DFT results

B3N2P (I-4m2), +1.5% biaxial strain in the (110) plane
functional: GFN1-xTB (tight binding)
calculated band-gap energy: 2.92 eV

MgCu2SiSe4 (Pmn21), -1.2% uniaxial strain along [010]
functional: DFT-r2SCAN
calculated band-gap energy: 1.36 eV

ordered Hg0.25Mg0.75O (#115)
functional: WC
calculated band-gap energy: 0.74 eV

BeNbOsGa (F-43m)
functional: CAM-B3LYP
calculated band-gap energy: 3.04 eV